With r²SCAN+U, we obtain for FeTi₃TaO₁₀ (#74) a cell volume per atom of 11.9 Å³/atom. With r2SCAN, we obtain for Zn₁₈GaHf₅Zr₁₅N₄₀ (#1) a cell volume per atom of 12.4 Å³/atom. With HSEsol, we obtain for Ba₂₄Sb₇(BO₃)₈F (#8) a cell volume per atom of 23.8 Å³/atom. Calculations on ZnSn₂O₅ (#63) with r2SCAN yield a cell volume per atom of 13.1 Å³/atom.